GGA-PBE gives Rb4SnPtBr12 (P-3m1) a formation energy from the elements of -1.2 eV atom⁻¹.
PET-OMat-S (machine-learned potential) predicts that ZrTi2Si2Ge (Cmmm) has a formation energy from the elements of -0.5 eV atom⁻¹.
PBE+D3(BJ) predicts that ordered In0.25Ga0.75S (P3m1) has a formation energy from the elements of -0.7 eV atom⁻¹.
GGA-PBE gives Zn2HfGeO6 (R3) (remark: doubtful: it includes the strain energy of another functional's geometry) a formation energy from the elements of -2.0 eV atom⁻¹.
MACE-MPA-0 (machine-learned potential) gives CoNi3Si8 (R-3m) a formation energy from the elements of -0.4 eV atom⁻¹.
GGA-PBE gives Hf4NbN5 (I4/mmm) a formation energy from the elements of -1.6 eV atom⁻¹.
AM05 predicts that La2YScO6 (P3m1) has a formation energy from the elements of -3.3 eV atom⁻¹.
WC gives ordered Hg0.5Zn0.5S (Cm) (remark: doubtful: it includes the strain energy of another functional's geometry) a formation energy from the elements of -0.5 eV atom⁻¹.
PBE+U gives LiCuCoF6 (Cmm2) a formation energy from the elements of -2.3 eV atom⁻¹.
DFT-LDA gives BaCdSbF (P4/nmm) a formation energy from the elements of -1.9 eV atom⁻¹.
GGA-PBEsol predicts that IrAl3 (P63/mmc) (remark: doubtful: it includes the strain energy of another functional's geometry) has a formation energy from the elements of -0.6 eV atom⁻¹.
GGA-PBE gives RuNi5Cu2Al8 (Cmmm) a formation energy from the elements of -0.6 eV atom⁻¹.
GGA-PBE gives PTaC2 (P3m1) a formation energy from the elements of 0.4 eV atom⁻¹.
r²SCAN predicts that ZnIn2Se4 (Ama2) (remark: doubtful: it includes the strain energy of another functional's geometry) has a formation energy from the elements of -0.7 eV atom⁻¹.
PET-MAD-S 1.6 (machine-learned potential) gives RbScF4 (P4/mbm) a formation energy from the elements of -3.9 eV atom⁻¹.
PBEsol+D3(BJ) gives MgAl2As2 (R-3m) a formation energy from the elements of -0.3 eV atom⁻¹.